DFT results

crystal & symmetry & case & measured & functional & remark & result \\
\hline
CdPb3Se4 (cadmium lead selenide) & Pm-3m & - & - & PBE & - & formation enthalpy -0.5 eV per atom \\
Sc2InN3 (scandium indium nitride) & P-3m1 & mercury at the indium position, +3% biaxial strain in the (0001) plane (cubic {111}), 1 in 4 substituted & - & HSE06 & doubtful & net magnetic moment of the simulation cell (spin only) 0.500 μ_B; maximum local spin moment 0.057 μ_B \\
TiSi & Cmmm & neutral H interstitial, 32-atom cell & - & r2SCAN & - & density of states within about 0.4 eV of the Fermi energy 0.529 states/eV per atom \\
InGa3As4 & Amm2 & Hg substituting for In, 1 in 4 & - & r2SCAN & - & substitution energy E_sub 1.5 eV \\
(1 1 0) ordered NiGe0.5Si0.5 surface & Pmm2 & film thickness 11.4 Å & - & PBE & - & specific surface energy 0.7 J/m² \\
Zr3Ge3N8 & R3 & scandium at the zirconium position, 1/6 substitution & - & PBE & - & calculated largest energy gap near the Fermi level 1.811 eV; calculated HOMO-LUMO gap 0.112 eV \\
(1 1 0) intermetallic AuPt surface & P4/mmm & film thickness 5.9 Å & - & PBEsol & - & density of states within about 0.2 eV of the Fermi energy 0.909 states/eV per atom \\
GaAlSbAs & R3m & (11-20) surface, 6.3 Å film & - & HSEsol & - & CBM depth below vacuum 4.7 eV \\
La3TeS2 & I4/mmm & - & - & PET-OMAD-S (machine-learned potential) & - & bulk modulus K 59 GPa \\
D023 ZrAl3 & I4/mmm & (100) surface, 4.0 Å film & - & PBEsol & - & specific surface energy 1.9 J/m² \\
T2-MgAl2C2 & - & neutral antisite carbon on the aluminum sublattice, 30-atom supercell & - & HSE06 & doubtful & net magnetic moment of the simulation cell (spin only) 0.500 μ_B; maximum local spin moment 0.109 μ_B \\
Sr2TiSnO6 (strontium titanium tin oxide) & I4/m & (1 0 0) face, film thickness 11.3 Å & - & PBE & - & E_vac − E_VBM 6.2 eV \\
MgHgI4 & P21/m & - & - & PBE+D3(BJ) & without LO-TO splitting & top zone-centre optical mode 296 cm-1 \\
ordered MgSn0.5Si0.5N2 & I-4 & carbon at the nitrogen position, 1/16 substitution & - & LDA & - & calculated largest energy gap near the Fermi level 1.321 eV; calculated HOMO-LUMO gap 0.276 eV \\
(0 1 0) monoclinic Bi2O3 surface & - & film thickness 8.1 Å & - & PBEsol & - & E_vac − E_VBM 5.1 eV \\
AgAl & R-3m & (11-20) surface, 7.3 Å film & - & PBEsol & - & nearest-neighbor distance averaged over all atoms 2.716 Å; film thickness measured between the outermost atomic centers 5.800 Å; minimum interatomic distance 2.690 Å \\
(1 0 0) C49 TiSi2 surface & Cmcm & film thickness 5.3 Å & TiSi2 (Fddd): work function = 3.95 eV & PBE & - & work function Φ 4.5 eV \\
(11-20) TiSiC2 surface & P3m1 & film thickness 4.9 Å & - & HSE06 & - & calculated band-gap energy 1.2 eV \\
(0 0 1) orthorhombic CaCl2 surface & Pnnm & film thickness 10.3 Å & - & r2SCAN & - & CBM depth below vacuum 1.3 eV \\
Na2AgSn & P63/mmc & (10-10) surface, 8.4 Å film & - & WC & doubtful: it includes the strain energy of another functional's geometry & specific surface energy 0.7 J/m² \\
Bi4Se3S2Te & Cm & - & - & PBE+D3(BJ) & - & average bond length from Se to its 3 closest atoms 2.863 Å; average bond length from S to its 3 closest atoms 2.888 Å \\
WTaO4 (tungsten tantalum oxide) & P-421m & neutral oxygen vacancy (next to 2 Ta and 1 W), pure-element reservoirs, 24-atom supercell & - & SCAN & doubtful: it includes the strain energy of another functional's geometry & formation energy E_f 6.2 eV \\
halite (NaCl) & - & (0 0 1) face, film thickness 5.6 Å & surface energy = 0.3 J/m² ((001) face, extrapolated to 0 K, cleavage or contact angle) & SCAN & doubtful: it includes the strain energy of another functional's geometry & specific surface energy 0.2 J/m² \\
(0 0 1) intermetallic Fe2Co3 surface & I4/mmm & film thickness 21.3 Å & - & PBE & - & density of states within about 0.2 eV of the Fermi energy 0.676 states/eV per atom; spin polarization ratio near the Fermi energy -57.01 %; maximum local spin moment 2.709 μ_B \\